Computed values

scandium thallium selenide ScTlSe₂ in R3̄m, (112̄0) facet, 5.8 Å slab / DFT-PBE / electron affinity 3.60 eV